Formula  Space group  Functional  Lowest optical phonon at the zone centre (negative if imaginary) [cm⁻¹]
Mg2Sn2STe3  Pmmm  PET-MAD-S 1.6 (machine-learned potential)  -158.9
L10 AuAg  -  PBE+D3(BJ)  101.9